Computed values

cubic perovskite caesium magnesium fluoride, under uniaxial strain of -1.5% in the [111] direction by DFT (r2SCAN) → electron band mass 0.44 m_e